Simulation summary

1. GaAl3P2As2 (P-4m2): PBE0@PBE theoretical minimum direct band gap 2.818 eV